First-principles data

rVV10 predicts that WSi7C8 (space group Pm, monoclinic) has a density of states within about 0.4 eV of the Fermi energy of 0.153 states/eV per atom.
BEEF-vdW gives Cl substituting for Se in Cu3AsSe4 (space group I-42m) (1 in 16) a density of states within about 0.4 eV of the Fermi energy of 0.413 states/eV per atom.
WC predicts that OsAlO4 (osmium aluminum oxide) (space group P21/c, monoclinic) has a density of states within about 0.4 eV of the Fermi energy of 0.525 states/eV per atom, a spin polarisation in the vicinity of the Fermi level of -19.11 % and a highest spin moment of any atom of 0.464 μB.
r2SCAN+rVV10 gives intermetallic La8Rh3Co (space group R-3m, rhombohedral) (remark: doubtful: it relaxed to a cell whose proportions differ from the given one's by over 8%) a density of states within about 0.4 eV of the Fermi energy of 0.927 states/eV per atom.